Calculated properties

Task: estimate the CCSD(T)//ωB97X-D3(BJ) result for the gas-phase reaction SiH2IOH + H2O → SiH2(OH)2 + HI (remark: the same calculation in ωB97M-V missed its lab check on activation energies; its basis overbinds saddles with such heavy atoms, so the barrier is probably too low).
Answer: ΔH‡(298 K) relative to separated reactants on the singlet surface 49.0 kJ/mol

Q: What does PW6B95-D3(BJ)//ωB97X-D3(BJ) give for the gas-phase oxygen transfer Ir(Me-amd)(CO) + N2O → IrO(Me-amd)(CO) + N2 (Me-amd: N,N'-dimethylacetamidinate) (remark: the same calculation in ωB97M-V missed its lab check on activation energies; strong spin-orbit coupling is left out; a far lower saddle may exist)?
A: The activation enthalpy at 298 K relative to the separated reactants on the triplet surface is 55.8 kJ/mol.

Task: estimate the ωB97M-V//ωB97X-D3(BJ) result for Ru(cymene)(chd) + OH → Ru(cyclo[C(CH(CH2)(CH3))CHCHC(CH3)CHCH])(chd) + H2O (gas-phase abstraction) (chd: 1,3-cyclohexadiene, cymene: p-cymene) (remark: this method missed its lab check on activation energies).
Answer: activation enthalpy ΔH‡ at 298 K for the doublet pathway from isolated reactants -4.0 kJ/mol

Q: What does PBE0-D3(BJ)//ωB97X-D3(BJ) give for the gas-phase silylation TaH3Cp2 + Si2H6 → TaH2(SiH3)Cp2 + SiH4 (remark: not checked against measurements)?
A: The ΔH‡(298 K) relative to separated reactants on the singlet surface is 165.9 kJ/mol.

Q: What does PBE0-D3(BJ)//ωB97X-D3(BJ) give for the gas-phase addition Mo((CH3)3CN)2Cl2 + NH3 → Mo((CH3)3CNH)((CH3)3CN)(NH2)Cl2 (remark: not checked against measurements)?
A: The ΔH‡(298 K) relative to separated reactants on the singlet surface is 73.0 kJ/mol.

Q: What does ωB97M-V//ωB97X-D3(BJ) give for the gas-phase reaction SiH2(OCH3)2 + H2 → SiH3OCH3 + CH3OH (remark: this method missed its lab check on activation energies)?
A: The ΔH‡(298 K) relative to separated reactants on the singlet surface is 212.6 kJ/mol.

Task: estimate the ωB97M-V//ωB97X-D3(BJ) result for the gas-phase reaction SiCl(CH3)3 + CH3SH → Si(CH3)3(SCH3) + HCl (remark: this method missed its lab check on activation energies).
Answer: ΔH‡(298 K) relative to separated reactants on the singlet surface 136.5 kJ/mol

Q: What does PW6B95-D3(BJ)//ωB97X-D3(BJ) give for the gas-phase oxidative addition of Cl2 to the Rh amidinate Rh(Me-amd)(CO)2 to give Rh(Me-amd)Cl2(CO)2 (Me-amd: N,N'-dimethylacetamidinate) (remark: the same calculation in ωB97M-V missed its lab check on activation energies; spin-contaminated)?
A: The ΔH‡(298 K) relative to separated reactants on the singlet surface is 21.5 kJ/mol.